{"formula": "amorphous HfO2 with 6.7 OH/nm²", "case": "band of the bend of OH bonded to two Hf (the 3rd highest in wavenumber of 7 such; one mode per cell) at the reacting site after the step O-HfCl3* + H2O → O-HfCl2(OH)* + HCl (earlier: HfCl4 binds at O-H and loses Cl as HCl), in-plane cell area of 1.2 nm²", "xc": "r2SCAN+rVV10", "remark": "not checked against measurements; one small patch, and a learned potential made the glass; the product may have lower forms", "infrared intensity I_⊥ (per cell, field perpendicular to the surface plane) [km/mol]": 7.0}
{"formula": "amorphous SiO2 with 4.1 OH/nm²", "case": "band of the symmetric Mo-Cl stretch of Cl bonded to Mo (one mode per cell) at the reacting site after the step O-H* + O-MoOCl3* → (O)2MoOCl2* + HCl (earlier: MoOCl4 binds at O-H and loses Cl as HCl), in-plane cell area of 1.5 nm²", "xc": "DFT (PBEsol)", "remark": "not checked against measurements; one small patch, and a learned potential made the glass; another conformer than in r2SCAN+rVV10; the product may have lower forms; less sure, as it couples to atoms that were held", "infrared intensity I_⊥ (per cell, field perpendicular to the surface plane) [km/mol]": 8.2}
{"formula": "amorphous InGaZnO4 with 6.9 OH/nm²", "case": "band of the O-H stretch of weakly hydrogen-bonded OH bonded to Ga (one mode per cell) at the reacting site before the step O-H* + O-AlMe2* → (O)2AlMe* + CH4 (earlier: AlMe3 monomer binds at O-H and loses Me as CH4), in-plane cell area of 1.2 nm²", "xc": "DFT (PBEsol)", "remark": "not checked against measurements; one small patch, and a learned potential made the glass; rough, from few k-points", "infrared intensity per cell, sum of the two in-plane polarizations [km/mol]": 280}
{"formula": "β-Si3N4(10-10) with NH2 and NH coverages of 4.5 and 4.5 nm⁻²", "case": "band of the symmetric N-H stretch of hydrogen-bonded NH2 bonded to Si (6 modes per cell) at the reacting site before the step N-H* + HfCl4 → N-HfCl3* + HCl, in-plane cell area of 1.3 nm²", "xc": "rev-vdW-DF2", "remark": "not checked against measurements", "infrared intensity I_⊥ (per cell, field perpendicular to the surface plane) [km/mol]": 13}
{"formula": "Si(100)-(2×1):H with one H bonded to each Si of every dimer", "case": "band of the rock of CH3 bonded to C (mixed with the bend of CH bonded to two C and Hf; the higher in wavenumber of 2 such; 2 modes per cell) at the reacting site after the step Si-H* + Hf(MeCp)2Me(OMe) → Si-Hf(MeCp)2(OMe)* + CH4, in-plane cell area of 1.2 nm²", "xc": "rev-vdW-DF2", "remark": "not checked against measurements; the product may have lower forms", "infrared intensity I_⊥ (per cell, field perpendicular to the surface plane) [km/mol]": 4.5}
{"formula": "hydroxylated α-Al2O3(0001), with 15.3 bridging OH per nm²", "case": "band of the symmetric Ru-C stretch of CH bonded to two C and Ru (one mode per cell) at the reacting site after the step O-H* + Ru(EtCp)2 → O-Ru(EtCp)* + EtCpH, 1.4 nm² cell", "xc": "DFT (PBEsol)", "remark": "not checked against measurements; the product may have lower forms; less sure, as it couples to atoms that were held", "infrared intensity I_⊥ (per cell, field perpendicular to the surface plane) [km/mol]": 2.3}
{"formula": "pristine Ru(0001) slab", "case": "band of the antisymmetric deformation of CH3 bonded to N (the lower in wavenumber of 2 such; one mode per cell) at the reacting site after the step NMe2* → MeN=CH2* + H* (earlier: NMe2 is adsorbed alone), in-plane cell area of 1.0 nm²", "xc": "r2SCAN+rVV10", "remark": "not checked against measurements; the product may have lower forms", "infrared intensity I_⊥ (per cell, field perpendicular to the surface plane) [km/mol]": 0.0}